Simulation summary

cubic InIrK<sub>2</sub>H<sub>6</sub> [Fm-3m] by r2SCANh -> ΔH<sub>f</sub> -0.32 eV/atom